Formula, Space group, Method, Absorption cross section per unit volume of a small sphere in water from 400 to 700 nm [μm²/μm³], Absorption cross section per unit volume of a small sphere in water from 700 to 1350 nm [μm²/μm³]
cubic SrPt4Sn, No. 216, r²SCAN, 13, 4.0
tetragonal Pd2PtAg9, No. 123, r²SCAN, 26, 5.3
hexagonal YPtSi, No. 187, r²SCAN, 32, 6.8
orthorhombic CaLa2Au, No. 63, r²SCAN, 27, 5.0
monoclinic CsTaNiS3, No. 11, r²SCAN, 9.0, 3.6
orthorhombic Zr3Pt3ZnAl2, No. 38, r²SCAN, 14, 4.4
hexagonal SrAuAs, No. 194, r²SCAN, 11, 3.1
tetragonal RhAl5, No. 140, r²SCAN, 9.8, 3.6
orthorhombic RhIn3, No. 63, r²SCAN, 12, 4.6
orthorhombic SrCu6Zn6, No. 71, r²SCAN, 20, 1.9
Hf5In2, C2/m, r²SCAN, 14, 5.0
tetragonal HfCu2, No. 139, r²SCAN, 13, 4.7
tetragonal La4CeN5, No. 79, r²SCAN, 10, 11
YAuAl, P-62m, r²SCAN, 16, 4.6
tetragonal Sc4AsTe3, No. 139, r²SCAN, 11, 18
trigonal Mg3Cu8Ag, No. 156, r²SCAN, 21, 1.6
tetragonal YCr2Si2, No. 139, r²SCAN, 12, 5.2
orthorhombic Ba2PtAuAl4, No. 38, r²SCAN, 24, 7.5
orthorhombic Zr3PtC, No. 63, r²SCAN, 19, 4.8
trigonal EuBe2P2, No. 164, r²SCAN, 6.9, 4.8
Zr2Pt9Ga, P4/mmm, r²SCAN, 8.2, 2.4
orthorhombic V2RuGa, No. 71, r²SCAN, 9.9, 3.9
BaIn2Bi2, P63/mmc, r²SCAN+rVV10, 9.5, 2.0
cubic MoZn7, No. 225, r²SCAN, 8.3, 6.4
tetragonal LaY3Ag4, No. 123, r²SCAN, 29, 7.6
Y6TeSe2S3, C2/m, r²SCAN, 40, 6.4
monoclinic ordered Ba0.5Sr0.5As, No. 8, r²SCAN+rVV10, 8.2, 2.7
monoclinic Nb2RhSe6, No. 12, r²SCAN+rVV10, 10, 4.7
monoclinic Pd4AuBi, No. 12, r²SCAN, 18, 4.1
Ba2RhAg2, C2/m, r²SCAN, 20, 6.7
D023-vanadium trialuminide, -, r²SCAN, 11, 4.9
orthorhombic Sc5Zn2Ga5, No. 71, r²SCAN, 14, 4.0